First-principles data

delta′-niobium nitride (P6₃/mmc, #194) / PBEsol+DMFT / max. long-lived d moment (PM state) 0.000 Bohr magnetons / largest instantaneous d-electron local moment 1.566 Bohr magnetons / quasiparticle mass enhancement factor m*/m_b 1.074
TaPd (P4/mmm, #123) / PBEsol+DMFT / max. long-lived d moment (PM state) 0.022 Bohr magnetons / largest instantaneous d-electron local moment 0.827 Bohr magnetons / quasiparticle mass enhancement factor m*/m_b 1.011
BeAg₂TiSe₄ (I4̄, #82) / PBEsol+DMFT / max. long-lived d moment (PM state) 0.000 Bohr magnetons / largest instantaneous d-electron local moment 1.491 Bohr magnetons
Co₂Al₂PbSi (Imma, #74) / PBEsol+DMFT / max. long-lived d moment (PM state) 0.289 Bohr magnetons / largest instantaneous d-electron local moment 1.345 Bohr magnetons / quasiparticle mass enhancement factor m*/m_b 1.531
tetragonal SRO (I4/mcm, #140), uniaxially strained by -1% along [001] / PBEsol+DMFT / max. long-lived d moment (PM state) 1.175 Bohr magnetons / largest instantaneous d-electron local moment 1.832 Bohr magnetons / quasiparticle mass enhancement factor m*/m_b 2.514
ZrTa₂MoSi₂ (Cm, #8) / PBEsol+DMFT / max. long-lived d moment (PM state) 0.124 Bohr magnetons / largest instantaneous d-electron local moment 1.766 Bohr magnetons / quasiparticle mass enhancement factor m*/m_b 1.038
HfRuGa5 (P4/mmm) / PBEsol+DMFT / max. long-lived d moment (PM state) 0.060 Bohr magnetons / largest instantaneous d-electron local moment 1.403 Bohr magnetons / quasiparticle mass enhancement factor m*/m_b 1.040
BaCo₂F₆ (P3̄1m, #162), ε = +2.4% along [112̄0], all other strain components zero / PBEsol+DMFT / max. long-lived d moment (PM state) 2.935 Bohr magnetons / largest instantaneous d-electron local moment 2.946 Bohr magnetons